Calculated properties

When the (10-1) surface of BaGeSiS4 (space group P21/m) (ending in S over Ba, from the bulk band edges) is calculated with r2SCAN+rVV10, the electron affinity (EA) is 2.3 eV.